{"formula": "amorphous Al2O3/bixbyite In2O3(001) heterostructure containing a near-interface W_In center with extra H", "case": "distance to interface 1: 6.6 Å, bixbyite In2O3 side", "xc": "HSE06", "remark": "one site in one model", "net magnetic moment (spin only) in charge state +1 [μB]": 1, "highest Hirshfeld atomic spin density, on W, q = +1 [μB]": 0.79}
{"formula": "nitrided-SiO2/Si(001)", "case": "Si dangling bond (backed by three Si, a centre of the Pb family) near the interface, depth in Si = 1.0 Å, relative to interface 1", "xc": "HSE06", "remark": "one site in one model", "net magnetic moment (spin only) in charge state -1 [μB]": 0.00, "distance from the Si atom to its nearest bonded neighbour, Si, charge state -1 [Å]": 2.3, "IAO atomic charge of Si for the defect in charge state -1 [e]": -0.39}
{"formula": "interstitial H near the interface of nitrided SiO2 on 4H-SiC(11-20)", "case": "5.3 Å into the 4H-SiC from interface 2, bonded to 1 C + 1 Si at charge +1, bonded to 4 Si at charge -1", "xc": "HSE06", "remark": "one site in one model; its depth differs with its charge", "net magnetic moment (spin only) in charge state -1 [μB]": 0.00, "length of the shortest bond formed by the H atom, with Si, charge state -1 [Å]": 1.779, "IAO atomic charge of H for the defect in charge state -1 [e]": -0.31}
{"formula": "Re on W's site in free-standing monolayer WSe2 (2H) under 4% biaxial tension", "xc": "HSE06", "remark": "such sites, shapes and spins missed their lab check", "total spin magnetization for charge state +1 [μB]": 0.0, "d(Re–Se) to the nearest neighbour at q = +1 [Å]": 2.53, "Bader charge of the Re atom in charge state +1 [e]": 0.70, "total spin magnetization for charge state 0 [μB]": 1, "d(Re–Se) to the nearest neighbour at q = 0 [Å]": 2.52, "Bader charge of the Re atom in charge state 0 [e]": 0.73}
{"formula": "an O vacancy near the interface of amorphous Al2O3 on amorphous InGaZnO4", "case": "1.6 Å into the amorphous InGaZnO4 from interface 2, at a site bonded to 2 In + 2 Zn", "xc": "HSE06", "remark": "one site in one model", "net magnetic moment (spin only) in charge state +2 [μB]": 0.00, "closest Zn···In approach across the vacancy at charge state +2 [Å]": 3.00}
{"formula": "Sn on Ga's site with added F near the interface of amorphous SiO2 on amorphous InGaZnO4 (model 2)", "case": "2.5 Å into the amorphous InGaZnO4 from interface 1", "xc": "HSE06", "remark": "one site in one model", "net magnetic moment (spin only) in charge state +1 [μB]": 1, "highest Hirshfeld atomic spin density, on Sn, q = +1 [μB]": 0.40}
{"formula": "near-interfacial V_O in an amorphous Al2O3/SiO2 bilayer, both layers amorphous", "case": "d = 2.1 Å from interface 2 into a-Al2O3, local coordination 3 × Al", "xc": "HSE06", "remark": "one site in one model", "net magnetic moment (spin only) in charge state +2 [μB]": 0.00, "d(Al–Al), shortest across the vacancy in the +2 charge state [Å]": 3.12}
{"formula": "Ta on Mo's site beside an adatom of H in free-standing monolayer 2H-MoTe2", "xc": "HSE06", "remark": "the same atoms are lower as another defect; such sites, shapes and spins missed their lab check", "total spin magnetization for charge state +1 [μB]": 1, "d(Ta–H) to the nearest neighbour at q = +1 [Å]": 1.84, "Bader charge of the Ta atom in charge state +1 [e]": 1.31, "d(H–Ta) to the nearest neighbour at q = +1 [Å]": 1.84, "Bader charge of the H atom in charge state +1 [e]": -0.26, "total spin magnetization for charge state 0 [μB]": 0.0}
{"formula": "near-interfacial V_O in an amorphous Al2O3/InGaZn4O7 bilayer, both layers amorphous", "case": "layer: amorphous InGaZn4O7, distance from interface 2: 3.8 Å, bonded atoms: 1 Ga + 1 In + 1 Zn", "xc": "HSE06", "remark": "one site in one model", "net magnetic moment (spin only) in charge state +1 [μB]": 1, "closest Ga···In approach across the vacancy at charge state +1 [Å]": 3.52, "highest Hirshfeld atomic spin density, on In, q = +1 [μB]": 0.42}
{"formula": "Ga on W's site in free-standing monolayer 2H-WS2", "xc": "HSE06", "remark": "the spin is unsure; such sites, shapes and spins missed their lab check", "total spin magnetization for charge state +1 [μB]": 2, "total spin magnetization for charge state 0 [μB]": 3, "total spin magnetization for charge state -1 [μB]": 2}
{"formula": "interstitial H near the interface of Al2O3 on As-terminated In0.5Ga0.5As(001)", "case": "0.3 Å into the amorphous Al2O3 from interface 2, the lower As-terminated (001) face of In0.5Ga0.5As against Al2O3, bonded to 1 O at charge +1, bonded to 2 Al at charge -1", "xc": "HSE06", "remark": "one site in one model; its depth differs with its charge", "net magnetic moment (spin only) in charge state -1 [μB]": 0.00, "length of the shortest bond formed by the H atom, with Al, charge state -1 [Å]": 1.705, "IAO atomic charge of H for the defect in charge state -1 [e]": -0.26}
{"formula": "O vacancy plus added NH near the interface between amorphous Al2O3 and the amorphous In3GaZn2O8 beneath it", "case": "z = 0.4 Å into amorphous In3GaZn2O8, with z = 0 at interface 1", "xc": "HSE06", "remark": "one site in one model", "net magnetic moment (spin only) in charge state 0 [μB]": 0.00}
{"formula": "Re on Mo's site beside a vacancy of S in free-standing monolayer 2H-MoS2", "xc": "HSE06", "remark": "the spin is unsure; such sites, shapes and spins missed their lab check", "total spin magnetization for charge state -1 [μB]": 2}